Calculated properties

DFT (r2SCAN) gives monoclinic Zn2(SO4)S (C2/m) a net magnetic moment of 0.00 μB/atom. DFT (r2SCAN) predicts that LaMgGeH (P-6m2) has a net magnetic moment of 0.00 μB/atom. DFT (r2SCAN) predicts that Zr4CN3 (Pm-3m) has a net magnetic moment of 0.00 μB/atom. r2SCAN+rVV10 predicts that SrPb2Cl6 (P-62m) has a net magnetic moment of 0.00 μB/atom.